tetragonal AlInAs2 (100) [zincblende (110)]/monoclinic Ba3As14 (010) interface by r²SCAN+rVV10 with HSE06 band edges -> valence band discontinuity ΔEv (positive if higher in AlInAs2) 0.0606 eV, conduction band discontinuity ΔEc (positive if higher in AlInAs2) -0.300 eV